| Crystal | Space group | System | Theory | Remark | Result |
|---|---|---|---|---|---|
| hafnium zirconate | No. 7 | Al–Sc complex (Al$_\text{Zr}$–Sc$_\text{Hf}$), ordered arrangement of the alloy atoms | HSE06 hybrid DFT | Al_Zr–Sc_Hf(+2) can rearrange into a lower defect; the host may rearrange around Al_Zr–Sc_Hf(+2); Al_Zr–Sc_Hf can rearrange into a lower defect | total magnetic moment in charge state +2 2 μ_B |
| (001) Ag2RuF8 surface | C2/m, No. 12 | AgF2 termination above 2 F | r2SCAN meta-GGA | - | site-projected magnetic moment of the outermost Ru atoms 1.57 μ_B |